- o-hafnium dioxide [Pca21], complex of substitutional lanthanum on the hafnium site and substitutional magnesium on the hafnium site, charge 0, spin 1/2, about C1 symmetry: DFT-HSE06 (remark: the electron may be partly the host's own) total net spin on hafnium atoms -0.03 electrons, total net spin on lanthanum atoms 0.00 electrons, total net spin on magnesium atoms 0.00 electrons, total net spin on oxygen atoms 1.03 electrons
- zircon-type hafnium orthosilicate, complex of substitutional lanthanum on the hafnium site and substitutional phosphorus on the silicon site, charge -1, spin 1/2, about C1 symmetry: PBEsol on HSE06 geometries (remark: this charge is never the stable one) total net spin on hafnium atoms 0.06 electrons, total net spin on lanthanum atoms 0.00 electrons, total net spin on oxygen atoms 0.47 electrons, total net spin on phosphorus atoms 0.45 electrons, total net spin on silicon atoms 0.02 electrons
- ordered Hf0.5Zr0.5O2 [Pc], complex of substitutional scandium on the hafnium site and substitutional tantalum on the hafnium site, polar orthorhombic phase, Hf and Zr in alternate (001) planes, charge +1, spin 1/2, about C1 symmetry: r2SCAN on HSE06 geometries total net spin on hafnium atoms -0.01 electrons, total net spin on oxygen atoms 1.04 electrons, total net spin on scandium atoms -0.01 electrons, total net spin on tantalum atoms 0.00 electrons, total net spin on zirconium atoms -0.02 electrons